First-principles data

rhombohedral AlF3, Si substituting for Al by DFT (r2SCAN) => minimum Si–F interatomic distance in charge state +1 1.70 Å, off-center distance of the Si dopant, charge state +1 0.00 Å, minimum Si–F interatomic distance in charge state -1 1.95 Å, off-center distance of the Si dopant, charge state -1 0.10 Å